α-cristobalite SiO2(101) with 4.9 single silanols per nm², band of the O-H stretch of OH bonded to Hf and O (one mode per cell) at the reacting site after the step O-HfCl3* + H2O2 → O-HfCl2(OOH)* + HCl (earlier: HfCl4 binds at O-H and loses Cl as HCl), 1.6 nm² cell; rev-vdW-DF2 (remark: not checked against measurements; the product may have lower forms); out-of-plane IR intensity per cell 45 km/mol